First-principles data

V4Co2Ni2Si3Ge (space group Fmm2)
functional: SevenNet-l3i5 (machine-learned potential)
transverse speed of sound in a polycrystal: 2.682 km/s
elastic Debye temperature: 378.4 K

Al6 Co2 Ni1 (space group No. 162)
functional: MEAM (force field)
remark: doubtful: it relaxed to a cell whose proportions differ from the given one's by over 8%
transverse speed of sound in a polycrystal: 2.982 km/s
elastic Debye temperature: 412.6 K

Mg8 S3 Se4 Te1 (space group No. 166)
functional: DFT (PBEsol)
transverse speed of sound in a polycrystal: 3.422 km/s
elastic Debye temperature: 416.2 K

As4 Cd1 Ge2 Mg1 (space group No. 82)
functional: DFT (PBE)
transverse speed of sound in a polycrystal: 2.350 km/s
elastic Debye temperature: 263.7 K

CsRbZrF6 (space group P3m1)
functional: DFT (PBEsol)
transverse speed of sound in a polycrystal: 1.610 km/s
elastic Debye temperature: 203.1 K

Cd2 Mg1 O6 Zn3 (space group No. 5)
functional: PBE+D3(BJ)
transverse speed of sound in a polycrystal: 2.218 km/s
elastic Debye temperature: 313.9 K

Li2 Na3 O6 Re1 (space group No. 5)
functional: SevenNet-0 (machine-learned potential)
transverse speed of sound in a polycrystal: 2.784 km/s
elastic Debye temperature: 411.6 K

Hf2 Mg1 O6 Zn1 (space group No. 146)
functional: SevenNet-l3i5 (machine-learned potential)
transverse speed of sound in a polycrystal: 3.199 km/s
elastic Debye temperature: 465.7 K

Al1 Ga2 In1 O6 (space group No. 8)
functional: MACE-MPA-0 (machine-learned potential)
transverse speed of sound in a polycrystal: 3.396 km/s
elastic Debye temperature: 501.4 K

Ag2 Cu4 Ga1 Sn1 (space group No. 38)
functional: PET-OMat-S (machine-learned potential)
transverse speed of sound in a polycrystal: 1.785 km/s
elastic Debye temperature: 241.4 K

Cd1 Hg3 S3 Te3 Zn2 (space group No. 8)
functional: Stillinger-Weber (force field)
transverse speed of sound in a polycrystal: 1.891 km/s
elastic Debye temperature: 209.4 K

MgSiO3 (space group C2/m)
functional: DFT (PBEsol)
transverse speed of sound in a polycrystal: 5.047 km/s
elastic Debye temperature: 773.0 K
measured: MgSiO3 (enstatite, Pbca): Debye temperature 731 K (298 K, from elastic constants, from room-temperature elastic moduli); MgSiO3 (perovskite, Pnma): transverse speed of sound 6.49 km/s (298 K, ultrasonic)

Na2AgIn3S6 (space group C2/m)
functional: PET-OMat-S (machine-learned potential)
transverse speed of sound in a polycrystal: 2.226 km/s
elastic Debye temperature: 267.7 K

LaGdY10 (space group Cm)
functional: SevenNet-0 (machine-learned potential)
transverse speed of sound in a polycrystal: 1.006 km/s
elastic Debye temperature: 106.1 K

Cd4 S1 Se2 Te1 (space group No. 6)
functional: DFT (LDA)
transverse speed of sound in a polycrystal: 1.687 km/s
elastic Debye temperature: 186.9 K

Cd2 Mg3 S3 Se3 Zn1 (space group No. 157)
functional: SevenNet-0 (machine-learned potential)
transverse speed of sound in a polycrystal: 2.157 km/s
elastic Debye temperature: 245.4 K